Calculated properties

1. Al7YN8 in Cm, (001) surface, outermost layer Al2N, subsurface N, from the bulk band edges: r2SCAN meta-GGA electron affinity 2.41 eV
2. Cs3SbS3 in P213, (210) surface, outermost layer Cs, subsurface 2 S, from the bulk band edges: HSE06 hybrid DFT electron affinity 0.86 eV
3. IrInLaO6 in P-31c, (10-10) surface, outermost layer In (out of InIrO2), subsurface 2 O, IrO2 (out of InIrO2), 2 O, 2 La, 2 O and InIrO2, from the bulk band edges: r2SCAN meta-GGA electron affinity 4.82 eV
4. MoMg3N4 in Pmn21, (110) surface, outermost layer Mg, subsurface N and Mg, from the bulk band edges: r2SCAN meta-GGA electron affinity 1.40 eV